Simulation summary

Within rev-vdW-DF2//r2SCAN+rVV10, the reaction HfH2* + 2 Cl* → Hf vacancy + HfH2Cl2(g) at a top Hf atom (originally bonded to 4 O and 3 Cl) on surface-chlorinated monoclinic HfO₂(1̄11) (Cl coverage: 9.2 atoms/nm²) (1.31 nm² surface cell) (remark: not checked against measurements; includes the strain of a crowded layer; may include a rearrangement of the surface) is found to have a desorption energy of the volatile etch product of 3.28 eV. The band of the Si-O stretch of OH bonded to Si (mixed with the motion of the slab's own bonds; 3 modes per cell) at the reacting site before the step O-H* + SiMe3Cl → O-SiMe3* + HCl on a-SiO₂ terminated by OH at an areal density of 4.1 nm⁻² (cell area 1.5 nm²) was studied in rev-vdW-DF2 (remark: such values missed their lab check in r2SCAN+rVV10; one small patch, and a learned potential made the glass), where its intensity-weighted centroid of the harmonic frequencies equals 926 cm-1. Within DFT-LDA, polar orthorhombic (Pca21) Hf0.5Zr0.5O2 (clamped to the polar phase's (001) plane at -1% biaxial strain, in its own lowest orientation, one quasi-random Hf16Zr16O64 cell) (remark: not checked against measurements) is found to have an energy relative to the polar o-phase (Pca2_1) film of 0.0 meV per formula unit. Within GGA-PBEsol, RhSc₃C₄ in C2/m, no. 12 (geometry optimized at the r²SCAN level, axis convention c < a < b) is found to have a ρ×λ figure of merit (constant mean free path, from the isotropic average of the conductivity tensor) of 38.1 ×10⁻¹⁶ Ω m². A nitrogen interstitial defect (Nᵢ) in ZnO (charge +2, spin 1/2, about Cs symmetry, nucleus: O with 4 Zn at 1.93 to 1.97 Å, 2.71 Å from the atom with the most spin, mean of 2 alike) was studied in HSE (remark: this charge is never the stable one), where its isotropic ¹⁷O hyperfine constant A_iso equals -2.36 MHz, its ¹⁷O axial hyperfine parameter b with A∥ = a + 2b equals -1.44 MHz, its site spin magnetisation (Voronoi-cell integration) equals 0.007 electrons and its net p-electron spin within the atom's projector augmented-wave sphere equals 0.005 electrons. wurtzite AlN with Li on 16.7% of the cation sites and V on 16.7% of the cation sites (stress-free, one quasi-random Al32Li8V8N48 cell) was studied in GGA-PBEsol (remark: not checked against measurements), where its a-axis lattice parameter equals 3.161 Å and its unit-cell parameter c equals 4.928 Å. Within spin-polarized r2SCAN+rVV10 on geometries relaxed without spin, a short-circuited SrRuO₃/BaTiO₃/SrRuO₃ (001) capacitor with a tetragonal P4mm film and SrO-terminated electrodes (9 cation planes thick, ending in TiO2, cubic perovskite SrRuO3 strained to fit the film, abrupt single-domain model, polarity named as it started) (remark: the same calculation in HSE06 missed its lab check; the film is so thin that its interfaces distort its middle; the film lost most of its polarization as it relaxed) is found to have an n-type Schottky barrier with polarisation pointing away from the interface of 0.69 eV, an electron SBH at the interface on the head side of the polarization vector of 0.61 eV, a hole barrier height for polarization directed away from the interface of 1.48 eV and a Φp (P pointing toward the interface) of 1.56 eV. Within PBEsol ΔSCF on r2SCAN+rVV10 geometries, a surface Mo atom (bonded to 10 Mo, and to O of the adsorbate; 0.1 Å above the adsorbate-free surface's top heavy atom; one of 2 alike) beside the adsorbed product of the step OMe* → O* + CH3* (earlier: OMe is adsorbed alone) on bare Mo(110) slab (θ = 0.89 nm⁻²) (remark: the product may have lower forms) is found to have a binding energy of the Mo 3d5/2 photoemission line (zero at the Fermi level, calibrated using one measured line) of 228.00 eV and a XPS chemical shift of Mo 3d5/2 from the substrate component of 0.10 eV.